Simulation summary

Formula  System  Functional  Remark  Result
Ti on Ta's site in amorphous Ta40W35Si25  mean over sites  PBEsol on r2SCAN geometries  not checked against measurements; a learned potential made the glass; only 2 sites gave a value; sites were chosen for an easy hop of the host's atom  binding energy to a neighbouring Ta vacancy (positive if they attract) 0.03 eV; barrier to hop into a neighbouring Ta vacancy 0.65 eV; activation energy of the vacancy hop relative to Ta's own (barrier difference less binding) -0.25 eV
La on Ta's site in amorphous TaN  mean over sites  RPBE on r2SCAN geometries  not checked against measurements; a learned potential made the glass; some hops don't start from their lowest state; some hops differ from the host atom's; only 2 sites gave a value; sites were chosen for an easy hop of the host's atom  binding energy to a neighbouring Ta vacancy (positive if they attract) 1.59 eV
substitutional Y on the Ta site in amorphous Ru37Ta37N26  site-averaged  RPBE on r2SCAN geometries  not checked against measurements; a learned potential made the glass; some hops differ from the host atom's; only 2 sites gave a value; sites were chosen for an easy hop of the host's atom  binding energy to a neighbouring Ta vacancy (positive if they attract) 0.01 eV; activation energy of the vacancy hop relative to Ta's own (barrier difference less binding) -1.10 eV
substitutional Nb on the Ta site in amorphous TaC  site-averaged  RPBE on r2SCAN geometries  not checked against measurements; a learned potential made the glass; sites were chosen for an easy hop of the host's atom  binding energy to a neighbouring Ta vacancy (positive if they attract) -0.03 eV; barrier to hop into a neighbouring Ta vacancy 1.28 eV; activation energy of the vacancy hop relative to Ta's own (barrier difference less binding) -0.08 eV
substitutional V on the Ta site in amorphous Ta50N32O18  site-averaged  RPBE on r2SCAN geometries  not checked against measurements; a learned potential made the glass; sites were chosen for an easy hop of the host's atom  binding energy to a neighbouring Ta vacancy (positive if they attract) -0.26 eV; activation energy of the vacancy hop relative to Ta's own (barrier difference less binding) -0.01 eV
substitutional Hf on the Ta site in amorphous Ta50N32O18  site-averaged  PBEsol on r2SCAN geometries  not checked against measurements; a learned potential made the glass; sites were chosen for an easy hop of the host's atom  binding energy to a neighbouring Ta vacancy (positive if they attract) 0.20 eV; barrier to hop into a neighbouring Ta vacancy 0.93 eV; activation energy of the vacancy hop relative to Ta's own (barrier difference less binding) -0.81 eV
substitutional Sb on the Ta site in amorphous Cu50Ta50  site-averaged  r2SCAN  not checked against measurements; a learned potential made the glass; only 2 sites gave a value; sites were chosen for an easy hop of the host's atom  binding energy to a neighbouring Ta vacancy (positive if they attract) 0.32 eV; barrier to hop into a neighbouring Ta vacancy 0.37 eV
Cu on Ta's site in amorphous Ta39Al14N47  mean over sites  PBEsol on r2SCAN geometries  not checked against measurements; a learned potential made the glass; some hops differ from the host atom's; sites were chosen for an easy hop of the host's atom  binding energy to a neighbouring Ta vacancy (positive if they attract) -0.43 eV; activation energy of the vacancy hop relative to Ta's own (barrier difference less binding) -0.73 eV
substitutional Sb on the Ta site in amorphous Ru50Ta50  site-averaged  PBEsol on r2SCAN geometries  not checked against measurements; a learned potential made the glass; only 1 site gave a value; sites were chosen for an easy hop of the host's atom  binding energy to a neighbouring Ta vacancy (positive if they attract) 0.33 eV
substitutional In on the Ta site in amorphous Ta50Si20N30  site-averaged  PBEsol on r2SCAN geometries  not checked against measurements; a learned potential made the glass; sites were chosen for an easy hop of the host's atom  binding energy to a neighbouring Ta vacancy (positive if they attract) 0.52 eV
substitutional Si on the Ta site in amorphous Ta50C25N25  site-averaged  r2SCAN  not checked against measurements; a learned potential made the glass; only 2 sites gave a value; sites were chosen for an easy hop of the host's atom  binding energy to a neighbouring Ta vacancy (positive if they attract) 0.24 eV; activation energy of the vacancy hop relative to Ta's own (barrier difference less binding) -1.23 eV
substitutional La on the Ta site in amorphous Ta50N32O18  site-averaged  PBEsol on r2SCAN geometries  not checked against measurements; a learned potential made the glass; some hops differ from the host atom's; only 2 sites gave a value; sites were chosen for an easy hop of the host's atom  binding energy to a neighbouring Ta vacancy (positive if they attract) 1.25 eV; activation energy of the vacancy hop relative to Ta's own (barrier difference less binding) -2.22 eV